DFT results

Q: What does DFT-r2SCAN give for hexagonal GaFeDy3S7 [P6_3, #173]?
A: The dNN(Ga–S) is 2.25 Å, the dNN(Fe–S) is 2.46 Å and the dNN(Dy–S) is 2.74 Å.

Task: estimate the r2SCAN+U result for orthorhombic VMg2CaF8 [Cmmm, #65].
Answer: saturation magnetization 0.23 T